F2 adsorbed on bare Pd(111), coverage 0.95 per nm², reacted: split into 2 × F (on Pd), 1 F-F bond opened by r2SCAN+rVV10 → nonlocal dispersion term of the adsorption energy -0.19 eV
adsorbed HBr on bare Cu(110), coverage 0.93 per nm², reacted: split into Br (on Cu) and H (on Cu), 1 Br-H bond opened by r2SCAN+rVV10 → nonlocal dispersion term of the adsorption energy -0.20 eV